Computed values

hafnium tin carbide MAX phase by B3LYP => bulk modulus 136 GPa [experimental value: bulk modulus 169 GPa (MAX phase)]